Calculated properties

formula, symmetry, functional, result
C36H36N2O3Zn, C2, r2SCAN+rVV10, quadrupole coupling size (Zn) 26.1 MHz; highest NQR line (Zn) 7.81 MHz
cesium gadolinium zinc telluride (CsGdZnTe3), Cmcm, r2SCAN+rVV10, quadrupole coupling size (Gd) 160 MHz; highest NQR line (Gd) 80.6 MHz; field gradient Vzz (Zn) -2.84 ×10²¹ V/m²; field gradient's asymmetry (Zn) 0.47; quadrupole coupling size (Zn) 8.38 MHz; highest NQR line (Zn) 2.42 MHz